{"formula": "Pb3SiC2", "sg": "P3m1, #156", "case": "pressurized to 3 GPa", "xc": "r²SCAN", "mean atomic volume [Å3/atom]": 19.8}
{"formula": "WRu3O8", "sg": "Pmmm, #47", "case": "biaxially strained by +0.5% in the (001) plane", "xc": "PET-MAD-S 1.6 (machine-learned potential)", "mean atomic volume [Å3/atom]": 10.7}